- Dy₂Ir₂Zn(101) (space group Immm): r2SCAN surface energy 1.50 J m-2
- MgHf₃Fe₈ (space group R3m): PBEsol net magnetization 0.96 μ_B/atom
- Sc2Au2Sn (space group P4/mbm), (210) surface: r2SCAN work function 4.32 eV
- Si3As4 (space group P-43m): r2SCAN+rVV10 DOS effective mass of electrons mde 0.61 m0, m*_DOS,h 2.51 m0, minimum CB to CB+1 separation ΔE_min around the CBM 0.00 eV, effective electron mass mn* in the direction of lowest mass 0.36 m0, m*e along the heaviest axis 0.36 m0, energy separation between the CBM and the opposite-spin conduction band edge 0.00 eV
- Li₃MnCr₂O₆ (space group P-1): r2SCAN D_calc 4.32 g/cm3, E_compound − E_competing phases 15 meV atom⁻¹, atomisation energy per atom 5.00 eV atom⁻¹
- Ba3Ge2N2 (space group P21/m): r2SCAN net magnetization 0.00 μ_B/atom
- Hf₂NbGe₂(221) (space group P4/mbm): r2SCAN+rVV10 surface energy 2.30 J m-2
- Rh₂AuSn₄(0001) (space group R-3m): r2SCAN surface energy 0.86 J m-2
- Ca2SnS4 (space group Pnma): HSE06 calculated energy gap 3.45 eV; vs experiment: Ca2SnS4 (orthorhombic): band gap 2.32 eV
- CdZnSi₂As₄ (space group I-4), aluminum substituting for silicon: a hydrogen-like model (on r2SCAN's band mass) (remark: a hydrogen-like estimate) acceptor ionisation energy (EA − EV) 0.03 eV, depth ΔE of the deepest defect level from the closer of Ec and Ev 0.03 eV
- changchengite (BiIrS): HSE06 ΔHf -0.41 eV atom⁻¹
- BaMg₂Bi₂ (space group P-3m1), neutral magnesium vacancy, Mg-rich growth conditions: r2SCAN E_form 2.46 eV
- BaCuTeF (space group P4/nmm): r2SCAN+rVV10 ΔHf -2.16 eV atom⁻¹
- K₂CeTe₃O₁₂ (space group R-3m): r2SCAN volume 16.2 Å³/atom
- Ag₃InF₇ (space group C2/c): r2SCAN+rVV10 ΔHf -1.78 eV atom⁻¹
- Ag3InI6 (space group C2), (111) surface: r2SCAN+rVV10 surface energy 0.19 J m-2